DFT results

DFT (LDA) gives intermetallic RbPt₄Tl (Cm, #8) a cell volume per atom of 21 Å^3/atom. r2SCAN+rVV10 gives NaOH (Cmcm) a ΔHf of -1.5 eV atom⁻¹. As measured, it has a formation enthalpy of -426.6 kJ/mol (α, 298 K). DFT-r2SCAN gives CdMoTeO6 (P-421m) a calculated band-gap energy of 3.5 eV. Experimentally, it has a band gap of 3.59 eV (tetragonal). Slack's formula on r2SCAN+rVV10's elastic constants predicts that rubidium platinum carbide (Rb₂PtC₂) (P-3m1, #164) has a Slack-model lattice thermal conductivity κL at 300 K of 0.9 W m⁻¹ K⁻¹. DFT-PBE gives potassium nickel oxide (K₂NiO₂) (I4/mmm, #139) a ΔHf of -1.2 eV atom⁻¹. DFT-HSE06 gives PbYVWO8 (I-4) a calculated minimum vertical gap between the valence and conduction bands of 3.86 eV. DFT-r2SCAN predicts that MgBe2Nb2S6 (Pm) has a ρ of 3.77 g/cm^3, an energy relative to competing phases of 33 meV/atom and a cohesive energy per atom of 4.96 eV atom⁻¹. r2SCAN+rVV10 predicts that PuOF₂ (Cmc2₁, #36) has a ρ of 10.51 g/cm^3 and a cohesive energy per atom of 5.85 eV atom⁻¹. DFT-r2SCAN predicts that barium thorium oxide (Ba₂ThO₄) (Cmce, #64) has a magnetic moment per atom of 0.0 μB per atom. DFT-HSE06 predicts that thallium mercury indium telluride (TlHgInTe₄) (I-4, #82) has a calculated band-gap energy of 0.7 eV. DFT-r2SCAN gives gadolinium manganese boride (GdMn₂B₆) (Immm, #71) a ρ of 6.66 g/cm^3, a cohesive energy per atom of 5.85 eV atom⁻¹ and a DOS at EF of 0.21 per eV per atom. optB86b-vdW predicts that Tl2Ca(CO3)2 (P-6m2) has a magnetic moment per atom of 0.0 μB per atom.